{"compound": "AuCoGa4Sc2", "space_group": "Amm2", "method": "r²SCAN", "D(E_F) [per eV per atom]": 0.39}
{"compound": "Pt3RhSe8", "space_group": "R-3m", "method": "r2SCAN+rVV10", "CIELAB lightness L*": 73, "CIELAB a*": -2, "b* value": -3, "chroma C*": 3}
{"compound": "CoGd3Ni", "space_group": "C2/m", "method": "r²SCAN", "K_0 [GPa]": 50}
{"compound": "Sc2YZn6", "space_group": "P6/mmm", "method": "r²SCAN", "principal EFG component V_zz at the Zn site [×10²¹ V/m²]": 7.58, "η of the EFG at Zn": 0.19, "magnitude of e²qQ/h at the Zn site [MHz]": 22.4, "highest-frequency Zn NQR line [MHz]": 6.66}
{"compound": "BiCl6LiRb2", "space_group": "Fm-3m", "method": "r2SCAN+rVV10 shifted to the HSE06 gap", "photon energy at which the direct absorption coefficient reaches 10 μm⁻¹ [eV]": 4.99, "absorption coefficient at 589 nm from direct transitions [per μm]": 0.00, "ideal solar cell efficiency for a 0.5 μm thick absorber with direct absorption only [%]": 0.0}
{"compound": "CrSSe", "space_group": "P-3m1", "method": "r2SCAN+rVV10", "principal EFG component V_zz at the Cr site [×10²¹ V/m²]": -4.39, "η of the EFG at Cr": 0.78, "magnitude of e²qQ/h at the Cr site [MHz]": 15.9, "highest-frequency Cr NQR line [MHz]": 8.72, "principal EFG component V_zz at the Se site [×10²¹ V/m²]": -13.6, "η of the EFG at Se": 0.14}
{"compound": "Sr2AgAu", "space_group": "Amm2", "method": "r²SCAN", "nearest-neighbour Ag–Au distance [Å]": 2.91, "nearest-neighbour Sr–Ag distance [Å]": 3.29, "nearest-neighbour Sr–Au distance [Å]": 3.32}
{"compound": "La4PtSTe2", "space_group": "P2/m", "method": "r2SCAN+rVV10", "principal EFG component V_zz at the S site [×10²¹ V/m²]": 0.67, "η of the EFG at S": 0.42, "magnitude of e²qQ/h at the S site [MHz]": 1.12, "highest-frequency S NQR line [MHz]": 0.578}
{"compound": "AuMgPdY", "space_group": "F-43m", "method": "r²SCAN", "wavelength at the reflectance minimum [nm]": 420, "R_min at the reflectivity dip [%]": 27}
{"compound": "Cl8Ga2Mg3", "space_group": "C2/m", "method": "r2SCAN+rVV10 shifted to the HSE06 gap", "photon energy at which the direct absorption coefficient reaches 1 μm⁻¹ [eV]": 4.98, "calculated absorption edge offset above E_g [eV]": 0.05, "photon energy at which the direct absorption coefficient reaches 10 μm⁻¹ [eV]": 5.12, "absorption coefficient at 589 nm from direct transitions [per μm]": 0.00, "ideal solar cell efficiency for a 0.5 μm thick absorber with direct absorption only [%]": 0.0}
{"compound": "SnVZr", "space_group": "P4/nmm", "method": "r²SCAN", "volume [Å³ per atom]": 20.0}
{"compound": "K2MgPa2Se6", "space_group": "C2/m", "method": "r2SCAN+rVV10", "electron effective mass in a direction tilted 5 degrees from the a axis [mₑ]": 2.6, "electron effective mass along [010] [mₑ]": 2.8, "electron effective mass at 5° from c* [mₑ]": 13}